gas-phase reaction between Pt(CH₃)₂(CO)₂ and SiHCl yielding the insertion product Pt(SiHClCH₃)(CH₃)(CO)₂ | collision theory for hard spheres 5 Å across (remark: not checked against measurements; no saddle was found, and the real rate may be far lower; may be far slower at low pressure; a second search found a slower path, over a saddle) | log10 rate constant (upper bound, cm3 molecule-1 s-1, 100 °C, high-P limit): -9.5 | log10 rate constant (upper bound, cm3 molecule-1 s-1, 200 °C, high-P limit): -9.5 | log10 rate constant (upper bound, cm3 molecule-1 s-1, 300 °C, high-P limit): -9.4 | log10 rate constant (upper bound, cm3 molecule-1 s-1, 400 °C, high-P limit): -9.4
α-cristobalite SiO2(101) with 4.9 single silanols per nm², reaction Si-O-H* + LaCp3 → Si-O-La(C5H5)2* + CpH (next cycle's ligand exchange; following O-H* + SiCl4 → O-SiCl3* + HCl and then O-SiCl3* + H2O → O-SiCl2(OH)* + HCl and then O-SiCl2(OH)* + H2O → O-SiCl(OH)2* + HCl and then O-SiCl(OH)2* + H2O → O-Si(OH)3* + HCl; the grafted Si is bonded to one O of the surface), 1.63 nm² cell | HSE06-D3(BJ)//r²SCAN+rVV10 with a ωB97M-V cluster correction (remark: not checked against measurements) | ΔE_ads of the pre-reaction complex (negative when bound): -1.52 eV | ΔE from infinitely separated reactants to infinitely separated products: -0.44 eV | E(adsorbed products before desorption) − E(separated reactants): -1.23 eV | volatile by-product desorption energy: 0.79 eV